According to r2SCAN, rhombohedral Mg₆SSe₅ (R3, rhombohedral) has an elastic modulus C13 of 35.72 GPa, an elastic modulus C33 of 78.16 GPa, an elastic modulus C44 of 16.54 GPa, an isotropic Poisson ratio (VRH) of 0.343, a longitudinal wave velocity of the polycrystalline aggregate of 4.924 km/s and an aggregate shear-wave velocity VS of 2.406 km/s.
At the PBEsol level, hexagonal CoNiP (remark: doubtful) shows a DOS near EF (about ±0.2 eV) of 0.552 states/eV per atom.
According to PBEsol+U, orthorhombic MgZnSeTe (Pmm2, orthorhombic) (remark: without LO-TO splitting) has a maximum zone-center phonon frequency (no LO-TO splitting) of 286 1/cm.
At the SevenNet-0 (machine-learned potential) level, monoclinic Zr₅C₂N₃ (C2/m, monoclinic) (sheared by +1.8% between the [010] and [100] axes) shows a strain energy of 1.799 meV per atom and a shear stress of 2.535 GPa.